DFT (r2SCAN) run on Ru3MnY2 [P63/mmc] finished: average Bader charge of Y = 1.55 e, average Bader charge of Mn = 0.21 e, average Bader charge of Ru = -1.10 e
r2SCAN+SOC run on AuPt2Rh [R-3m] finished: anisotropy constant K = 8.49 MJ/m³, MAE = 3.3 meV per magnetic atom, magnetic anisotropy field H_K = 59 T, hardness parameter κ = 9.05, theoretical (BH)_max = 26 kJ/m³, spin magnetization = 0.36 T
r2SCAN+rVV10 run on HfNbSe4 [P2/m] finished: bare conduction-electron plasma energy E_p = 3.24 eV, minimum unscreened ħω_p over polarizations = 1.11 eV, lowest-energy plasmon = 19.77 eV, α_s (opaque sample) = 63 %, daylight transmission at 10 nm thickness = 58 %, energy width ΔE of the hyperbolic window = 0.41 eV
DFT (r2SCAN) run on Pt2BaSi4 [I4/mmm] finished: ρλ product along the least favorable axis = 17.0 ×10⁻¹⁶ Ω m²
r2SCAN+SOC run on SiH4Se [Amm2] finished: spin-splitting energy ΔE (VB) = 0.00 meV, conduction-band spin splitting Δ_c = 0.00 meV, spin-splitting strength α in the conduction band = 0.21 eV Å
DFT (r2SCAN) run on AlCo2Ho6 [Immm] finished: occupation n_5d per Ho atom = 2.1, centroid of the occupied Ho 5d PDOS (E_F = 0) = -1.52 eV, occupation n_3d per Co atom = 8.0, centroid of the occupied Co 3d PDOS (E_F = 0) = -1.63 eV, occupation n_3p per Al atom = 2.5, centroid of the occupied Al 3p PDOS (E_F = 0) = -1.69 eV
hybrid DFT (HSE06) run on VIrSrO6 [C2] finished: computed lowest direct bandgap = 1.88 eV
r2SCAN+rVV10 run on NbCu3Te3S [R3m] finished: energy above the ground-state hull = 22 meV/atom, cohesion energy = 4.14 eV/atom, density = 5.95 g/cm³, formation enthalpy with spin-orbit coupling = -0.411 eV/atom
r2SCAN+U run on FeRh2IrO8 [Cmmm] finished: size of the spin moment per iron atom with spin-orbit interaction included = 3.90 μ_B, size of the spin moment per rhodium atom with spin-orbit interaction included = 0.29 μ_B
r2SCAN+rVV10 run on Ba6P2SBr2 [C2/m] finished: distance between the nearest barium and phosphorus atoms = 3.15 Å, distance between the nearest barium and sulfur atoms = 3.17 Å, distance between the nearest barium and bromine atoms = 3.40 Å
DFT (r2SCAN) run on Al2In5Zr4 [P2/m] finished: saturation magnetization = 0.012 T, degree of spin polarisation at the Fermi energy = 11 %
r2SCAN+rVV10 shifted to the HSE06 gap run on CuK3S2 [R-3c] finished: ordinary refractive index at 589 nm = 1.83, c-axis refractive index at 589 nm = 2.03
DFT (r2SCAN) run on Remeika phase Sn13Rh4Sm3 finished: average Bader charge of Sm = 1.52 e, average Bader charge of Rh = -1.05 e, average Bader charge of Sn = -0.03 e
r2SCAN+rVV10 run on PuCuNaTe3 [Cmcm] finished: Te 5s-band center vs. VBM (occupied states) = -10.62 eV, occupation n_5p per Te atom = 4.5, Te 5p-band center vs. VBM (occupied states) = -2.17 eV
r2SCAN+SOC run on C11H16O3 [C2221] finished: r2SCAN+SOC band gap = 6.50 eV
DFT (r2SCAN) run on Sm-type gadolinium metal finished: Im ε_inter at ħω = 0.5 eV = 52, Im ε_inter at ħω = 0.75 eV = 29, Im ε_inter at ħω = 1 eV = 29, Im ε_inter at ħω = 1.25 eV = 29, Im ε_inter at ħω = 1.5 eV = 23, Im ε_inter at ħω = 2 eV = 15
r2SCAN shifted to the HSE06 gap run on In2CaAs2O7 [R32] finished: long-wavelength limit of the optical refractive index n_∞ = 1.80, ion-clamped dielectric constant = 3.24, n at 589 nm = 1.84, static electronic birefringence = 0.082, double refraction for 589 nm light = 0.091, Abbe number (ν_d) = 25
DFT (r2SCAN) run on PdZrHf [P4/mmm] finished: mean atomic volume = 20 Å³ per atom
r2SCAN+U+rVV10 run on CoK2Br2Cl4 [C2/m] finished: electric field gradient V_zz at K = 0.09 ×10²¹ V/m², (V_xx − V_yy)/V_zz at the K site = 0.48, magnitude of C_Q(K) = 0.134 MHz, frequency of the uppermost K NQR line = 0.070 MHz, electric field gradient V_zz at Co = 11.7 ×10²¹ V/m², (V_xx − V_yy)/V_zz at the Co site = 0.15
DFT (r2SCAN) run on Ti2VIr [P4/mmm] finished: Fermi-level density of states g(E_F) in the presence of SOC = 0.87 per eV per atom, cohesive energy with SOC = 5.71 eV/atom
DFT (r2SCAN) run on Eu3Ga8 [Immm] finished: formation energy from the elements = -0.6 eV/atom
DFT (r2SCAN) run on In4Rh3Ru [P4/mmm] finished: formation energy from the elements = -0.4 eV/atom
DFT (r2SCAN) run on Ga2ZnRuLa [P4/mmm] finished: unscreened plasma frequency = 3.37 eV, √⟨v_F²⟩ = 4.10 ×10⁵ m/s, resistivity–mean free path product (ρλ) = 19.5 ×10⁻¹⁶ Ω m², smallest intraband plasma frequency = 3.20 eV, plasma frequency along the direction where it is highest = 3.45 eV, ρ × λ (best axis) = 18.9 ×10⁻¹⁶ Ω m²
DFT (r2SCAN) run on Ca4GeAs [P4/mmm] finished: magnitude of C_Q(Ge) = 4.90 MHz, frequency of the uppermost Ge NQR line = 0.817 MHz, electric field gradient V_zz at As = -0.53 ×10²¹ V/m², (V_xx − V_yy)/V_zz at the As site = 0.00, magnitude of C_Q(As) = 4.02 MHz, frequency of the uppermost As NQR line = 2.01 MHz
r2SCAN+rVV10 run on PdBa5I4 [C2/m] finished: average Bader charge of Ba = 1.19 e, average Bader charge of Pd = -2.16 e, average Bader charge of I = -0.94 e
DFT (r2SCAN) run on Sn2ZnMgBa [I-4m2] finished: barium 5d density of states at the Fermi energy per eV per barium atom = 0.21, zinc 3d density of states at the Fermi energy per eV per zinc atom = 0.005, tin 5s density of states at the Fermi energy per eV per tin atom = 0.022, tin 5p density of states at the Fermi energy per eV per tin atom = 0.21
r2SCAN+rVV10 run on SnPbAg2Br6 [R-3] finished: VB1–VB2 splitting = 0.61 eV
DFT (r2SCAN) run on Ga3IrY2 [P63/mmc] finished: bare conduction-electron plasma energy E_p = 2.05 eV, minimum unscreened ħω_p over polarizations = 1.86 eV, lowest-energy plasmon = 15.08 eV, α_s (opaque sample) = 49 %, daylight transmission at 10 nm thickness = 22 %, energy width ΔE of the hyperbolic window = 0.00 eV
r2SCAN+U shifted to the HSE06 gap run on Fe2ScSnO6 [P1] finished: long-wavelength limit of the optical refractive index n_∞ = 2.12, ion-clamped dielectric constant = 4.49, n at 589 nm = 2.21, static electronic birefringence = 0.050, double refraction for 589 nm light = 0.057, energy at which direct absorption first reaches 1 per micrometre = 3.17 eV
DFT (r2SCAN) run on Er7Au2Te2 [C2/m] finished: average Bader charge of Er = 1.24 e, average Bader charge of Au = -2.72 e, average Bader charge of Te = -1.62 e
DFT (r2SCAN) run on AgTi6S12 [C2/m] finished: D(E_F) = 0.36 per eV per atom
DFT (r2SCAN) run on ordered Mg1.5Zn3.5Pd [R-3m] finished: Im ε_inter at ħω = 3 eV = 11, Im ε_inter at ħω = 5 eV = 3.3